Calculated properties

With r²SCAN+rVV10, we obtain for a vacuum-separated Hf0.5Zr0.5O2 (100) slab containing 4 cation planes and constructed from the non-centrosymmetric orthorhombic structure (space group Pca2_1) (2 H2O adsorbed for every 26 Å² of each face, alternately stacked Hf and Zr planes, polar direction parallel to c) (remark: not checked against measurements; sensitive to the arrangement of H; the k-mesh can miss a band edge) an electron affinity (from the bulk band edge, polarization's positive face) of 1.58 eV and an electron affinity (from the bulk band edge, polarization's negative face) of 1.89 eV. With HSE06 on r²SCAN+rVV10 geometries, we obtain for a vacuum-separated HfO2 (001) slab containing 4 cation planes and constructed from the non-centrosymmetric orthorhombic structure (space group Pca2_1) (bulk P along [001], H2O surface density of 2 per 26 Å² on each of the two faces) (remark: not checked against measurements; it may have no barrier to the lower form; sensitive to the arrangement of H; only metastable; the k-mesh can miss a band edge) an electron affinity (from the bulk band edge, polarization's positive face) of -0.96 eV and an electron affinity (from the bulk band edge, polarization's negative face) of -0.16 eV. Calculations on a free-standing (110) film of 8 cation layers cut from tetragonal (P42/nmc) ZrO2 (indexed on a 3.6 × 3.6 × 5.2 Å cell, with 2 H2O taken up on each face per 26 Å² cell) with HSE06 on r²SCAN+rVV10 geometries (remark: not checked against measurements; sensitive to the arrangement of H; the k-mesh can miss a band edge) yield an electron affinity (from the bulk band edge, mean of both faces) of 1.10 eV.